Computed values

Q: What does MACE-MPA-0+D3(BJ) (machine-learned potential) give for tetragonal perovskite strontium hafnium oxide?
A: The cell volume per atom is 14 Å³/atom.

Task: estimate the GGA-PBE result for SrTiO3 (space group P4mm).
Answer: ε_∞ (isotropic average) 6.070, n_∞ (orientational average) 2.464 and birefringence (n_e − n_o) -0.030
In the lab, SrTiO3 (Pm-3m) shows a refractive index of 2.49 (average index). In the lab, SrTiO3 (perovskite, Pm-3m) shows an electronic permittivity of 5.2. In the lab, SrTiO3 (phase not stated) shows a size of the birefringence of 0.0024 (single crystal, fully 18O-substituted, approximate low-temperature maximum, under 1.40 kV/cm along [110], rotating analyzer).

Task: estimate the GGA-PBEsol result for CoGe (space group R-3m).
Answer: calculated density 8.896 g/cm^3, average nearest-neighbor distance 2.429 Å, a-axis length 2.794 Å, length of lattice vector c 10.90 Å and average Ge-site bond length (12 nearest neighbors) 2.612 Å
In the lab, CoGe (Ni3Sn4 type, C2/m) shows a density of 8.24 g/cm³ (pycnometric).

Task: estimate the r²SCAN result for wurtzite boron monophosphide (under biaxial strain of +0.5% in the (0001) plane).
Answer: m_h* (harmonic average over directions) 0.342 m_0, strain energy E_s 0.804 meV/atom and avg. in-plane stress (+ = tension) 2.377 GPa